Σ3 (11-1)/(-1-15)[1-10] asymmetric tilt grain boundary in fcc Cu | DFT (PBEsol) (remark: not checked against measurements; a lower structure may exist) | work of separation of the interface: 2.86 J m-2
gaseous methoxo(methyl)bis(methylcyclopentadienyl)zirconium (Zr(MeCp)2Me(OMe)), C atom (bonded to 3 H and O), in the isolated-molecule limit | r2SCAN on r2SCAN+rVV10 geometries | Bader atomic charge q(C) in the electronic ground state: 0.53 e | final-state Bader charge of C, including the core-hole charge: -0.53 e
aluminum-doped zinc blende Ga0.75Sc0.25N, 25 at.% on the cation sublattice, no applied stress, one SQS realization with cell contents Ga24Sc12Al12N48 | DFT (r2SCAN) | a lattice parameter: 4.560 Å
an isolated pair of neutral Nb and Pd atoms, lowest electronic state found, head-on collision, by centre-of-mass energy | scalar-relativistic CCSD(T) (remark: not checked against measurements) | closest-approach distance at 1 eV: 1.776 Å | closest-approach distance at 3 eV: 1.702 Å | closest-approach distance at 10 eV: 1.557 Å | closest-approach distance at 30 eV: 1.370 Å | closest-approach distance at 300 eV: 0.912 Å | closest-approach distance at 3000 eV: 0.4845 Å
MoO2F2 adsorbed on the Mo (111) facet | optB88-vdW//rev-vdW-DF2 (remark: the same calculation in rev-vdW-DF2 missed its lab check on binding energies) | harmonic Gibbs free energy of adsorption at 10 Pa and 200 °C: -4.02 eV | harmonic Gibbs free energy of adsorption at 10 Pa and 300 °C: -3.73 eV | harmonic Gibbs free energy of adsorption at 10 Pa and 400 °C: -3.44 eV
gaseous InMe(OiPr), name: isopropoxo(methyl)indium | ωB97M-V without VV10//ωB97X-D3(BJ) (remark: not checked against measurements) | mean static electronic polarizability volume α′: 15.5 Å³
amorphous Al2O3 surface bearing 7.2 OH groups per nm², tricarbonyl(trimethylenemethane)ruthenium adsorbed on a full inhibitor layer of acetic acid (bound by AcOH + OH* → C2H3O2* + H2O; 5.4 per nm²), 10 Pa gas pressure, 1.11 nm² cell | transition-state theory on optB88-vdW//r2SCAN+rVV10 (remark: not checked against measurements; one patch of a glass that a learned potential made; the reference layer relaxed to a lower form; the slab has a lower form; with estimated vibrations) | log10 of the equilibrium fractional coverage of the molecular (non-dissociated) precursor state at 250 °C, ignoring its reactions: -7.7
amorphous InGaZnO4, O atom (bonded to 1 In and 2 Ga; 2.77 Å from the defect) at an O vacancy holding two H (charge 0; as two H on metals; the missing O was bonded to 1 In, 1 Ga and 1 Zn; nearest metals Ga at 1.8 Å, Zn at 2.2 Å, In at 2.3 Å, Zn at 2.8 Å and Ga at 3.6 Å) | DFT (r2SCAN) (remark: not checked against measurements; a learned potential made the glass; includes a lasting rearrangement of the glass; with the core hole its sign may differ) | initial-state O 1s core-level shift (CLS) from the mean O binding energy in the defect-free film: -0.18 eV | initial-state O 1s core-level binding energy shift relative to the same atom in the defect-free structure: -0.21 eV
amorphous SiO2 with 4.1 OH groups per square nanometer, reaction O-H* + O-Si(nPr)Cl2* → (O)2Si(nPr)Cl* + HCl (later ligand exchange; following O-H* + Si(nPr)Cl3 → O-Si(nPr)Cl2* + HCl; the grafted Si is bonded to one O of the surface), slab model with a 1.45 nm² lateral cell | RPBE//r2SCAN+rVV10 (remark: not checked against measurements; one patch of a glass that a learned potential made) | reaction energy with products at infinite separation: 0.21 eV | energy change of reaction up to the adsorbed products: 0.12 eV | E_des of the gaseous product: 0.09 eV
gas-phase reaction Ta(NEt)Et3 → Ta(NEt)HEt2 + C2H4 | r2SCAN-D4//ωB97M-V (remark: not checked against measurements; the saddle lies below the separated products) | enthalpy of activation, ΔH‡, at T = 298 K for one step: 114.0 kJ mol⁻¹
monoclinic hafnia, complex formed by a lanthanum substitutional on hafnium and a missing oxygen atom, O site in a shell of 3 Hf, mean radius 2.08 Å, charge states +1 and 0 with net moments of 0 μB and 1 μB respectively | r2SCAN + one-dimensional multiphonon theory with HSE06 coupling (remark: from an extrapolated curve; near or past the s-wave limit, so it only shows fast capture; such values missed their lab check badly, and real capture can be far faster) | direct multiphonon-emission cross section for conduction-band electron capture at 300 K, q = +1: 5.7e-14 cm²
H2O adsorbed on Si(111), with one Cl on each top Si atom, coverage 0.87 per nm², intact | RPBE-D3//r2SCAN+rVV10 (remark: not checked against measurements) | ΔE_ads (negative means binding): -0.13 eV
clean Ru(0001), reaction HfCl4 → HfCl3* + Cl* at a full inhibitor layer of benzenethiol (bound by PhSH → C6H5* + S* + ½ H2; 1.9 per nm²), less one molecule per cell,, 1.57 nm² of surface per supercell | optB88-vdW//r2SCAN+rVV10 (remark: not checked against measurements) | ETS relative to the separated reactants: -2.09 eV | Ea from the adsorbed state: 0.28 eV | ETS(inhibited) − ETS(uninhibited), each at its best site: 0.16 eV | reaction energy from the separated reactants to the adsorbed products: -2.44 eV
an isolated pair of neutral S and Bi atoms, lowest electronic state found, relative to the separate atoms | scalar-relativistic LDA (remark: not checked against measurements) | pair interaction energy at an interatomic distance of 0.3 Å: 7792.2 eV | pair interaction energy at an interatomic distance of 0.35 Å: 5268.4 eV | pair interaction energy at an interatomic distance of 0.4 Å: 3672.2 eV | pair interaction energy at an interatomic distance of 0.45 Å: 2620.5 eV | pair interaction energy at an interatomic distance of 0.5 Å: 1915.8 eV | pair interaction energy at an interatomic distance of 0.6 Å: 1095.6 eV
(2×2) phase of fcc-site O on Ir(111) at 1/4 ML coverage, Cl atom (in Cl2Si; bonded to Si, and to Ir of the surface) of reacted Si2Cl6 (split into Cl2Si (on Ir and O), Cl3OSi (with O from the slab, on Ir) and Cl (on Ir)), adsorbed at a surface density of 0.98 × 10¹⁴ per cm² | r2SCAN ΔSCF on r2SCAN+rVV10 geometries (remark: its lab check passed, but had no case like this; other products may be lower) | BE(Cl 2p3/2) relative to the Fermi edge with single-line experimental calibration: 198.82 eV
In-Ga-Zn oxide (amorphous, 1:2:1 metal atomic ratio), O atom (bonded to 2 Ga and 2 Zn; 3.50 Å from the defect) at interstitial H (charge +1; as a hydroxyl; nearest metals Ga at 2.4 Å, Ga at 2.4 Å, Zn at 2.4 Å, Ga at 2.7 Å and Zn at 2.8 Å) | HSE06 on r2SCAN geometries (remark: such values missed their lab check; a learned potential made the glass; the sign means little, as η is near 1) | nuclear quadrupole coupling constant C_Q of ¹⁷O: -2.44 MHz